First-principles data

Within r2SCAN+U, VOBr2 [Ama2, no. 40] is found to have an E_f of -1.48 eV per atom.

Within r²SCAN, Mn2B [P-62m, no. 189] is found to have a calculated VBM–CBM gap of 0.00 eV. Measurements on Mn2B (phase not stated) find a band gap of 0 eV (a metal, no gap).